Within r²SCAN, BiH₃KN (#8) is found to have a computed band gap of 0.00 eV.

C2H6NiO6 (P21/c) was studied in r²SCAN+U+rVV10, where its computed band gap equals 4.70 eV.

Within HSE, FeGa₂Se₄ (#111) is found to have a computed band gap of 2.09 eV.

Ca5C4S (Cm) was studied in HSE, where its computed band gap equals 0.00 eV.

Within HSE, Se₄TiZr (#12) is found to have a computed band gap of 0.44 eV.

Na3AlO3 (P21/c) was studied in HSE, where its computed band gap equals 4.47 eV.

I₄K₂Sn (#65) was studied in HSE, where its computed band gap equals 3.10 eV.

Bi₃PY₄ (#65) was studied in r²SCAN+rVV10, where its computed band gap equals 0.00 eV.